Computed values

Q: What does harmonic transition-state theory on optB88-vdW//rev-vdW-DF2 give for *Ru(CH₂CHCH₂)₂ + *O → *Ru(CH₂CHCH₂)(CH₂CHCH) + *OH on Ru(0001) (remark: the same calculation in rev-vdW-DF2 missed its lab check on barriers; a lower path, on which other bonds change too, may exist; the barrier may be far too high, as the path may not begin at the reactant's lowest pose)?
A: The log10 of the forward rate constant in s⁻¹ (200 °C, per site at unit coverages) is -2.9, the log10 of the forward rate constant in s⁻¹ (300 °C, per site at unit coverages) is 0.0, the log10 of the forward rate constant in s⁻¹ (400 °C, per site at unit coverages) is 2.0 and the log10 of the backward rate constant in s⁻¹ (300 °C, per site at unit coverages) is 0.8.

Task: estimate the harmonic transition-state theory on r2SCAN+rVV10//rev-vdW-DF2 result for the reaction CHCHC(O)CHCHCCH* → CHCHC(O)CHCHC* + CH* on Mo(110) (remark: the same calculation in rev-vdW-DF2 missed its lab check on barriers).
Answer: log10 of the forward rate constant in s⁻¹ (200 °C) 6.1, log10 of the forward rate constant in s⁻¹ (300 °C) 7.3, log10 of the forward rate constant in s⁻¹ (400 °C) 8.2 and log10 of the backward rate constant in s⁻¹ (300 °C, per site at unit coverages) 1.3